DFT results

- surface-hydroxylated anatase TiO$_2$(001) (4.7 OH_t/nm²), Ti atom (in C11H18OTi; bonded to O and 5 C, and to 2 O of the surface) of the adsorbed product of the step O-H* + O-Ti(C5Me5)(OMe)2* → (O)2Ti(C5Me5)(OMe)* + MeOH (earlier: Ti(C5Me5)(OMe)3 binds at O-H and loses OMe as MeOH), areal coverage of 0.78 per square nanometer: r²SCAN ΔSCF on r²SCAN+rVV10 geometries (remark: its lab check passed, but had no case like this; the real surface's full reconstruction is left out; the product may have lower forms; less sure for a transition metal in a compound) core-level Ti 2p3/2 binding-energy shift (relative to the substrate's own line) -1.28 eV, initial-state part of the Ti 2p3/2 shift (relative to the substrate's own line) -1.21 eV, final-state (screening) part of the Ti 2p3/2 shift (relative to the substrate's own line) -0.07 eV
- pristine C54 TiSi$_2$(001), surface Ti atom (bonded to 8 Si, and to Cl and P of the adsorbate; 0.1 Å above the adsorbate-free surface's top heavy atom) beside reacted PCl3 (split into P (on Si and Ti) and 3 × Cl (on Ti)), areal coverage of 0.64 per square nanometer: r²SCAN ΔSCF on r²SCAN+rVV10 geometries (remark: its lab check passed, but had no case like this; the thin slab distorts; the surface is metastable, as it has a lower form; other products may be lower) core-level Ti 2p3/2 binding-energy shift (relative to the substrate's own line) 0.97 eV, initial-state part of the Ti 2p3/2 shift (relative to the substrate's own line) 1.33 eV, final-state (screening) part of the Ti 2p3/2 shift (relative to the substrate's own line) -0.36 eV
- pristine β-Si$_3$N$_4$(0001), Ti atom (bonded to 4 N, and to N of the surface) of intact adsorbed Ti(NMe2)4, areal coverage of 0.67 per square nanometer: PBEsol ΔSCF on r²SCAN+rVV10 geometries (remark: not checked against measurements; the surface is metastable, as it has a lower form; at best metastable, as a reacted form is lower; less sure, as electrons probably drifted into a level that the hole pulls down; less sure for a transition metal in a compound) core-level Ti 2p3/2 binding-energy shift (relative to Ti bonded to 4 N in gaseous Ti(NMe2)4) 2.03 eV
- clean GaAs(110), Ti atom (in C6H18N3Ti; bonded to 3 N, and to As of the surface) of the adsorbed product of the step Ti(NMe2)4 → Ti(NMe2)3* + NMe2*, areal coverage of 0.74 per square nanometer: r²SCAN ΔSCF on r²SCAN+rVV10 geometries (remark: not checked against measurements; the product may have lower forms; less sure, as electrons probably drifted into a level that the hole pulls down; less sure for a transition metal in a compound) core-level Ti 2p3/2 binding-energy shift (relative to Ti bonded to 4 N in gaseous Ti(NMe2)4) 0.12 eV, final-state (screening) part of the Ti 2p3/2 shift (relative to Ti bonded to 4 N in gaseous Ti(NMe2)4) -2.30 eV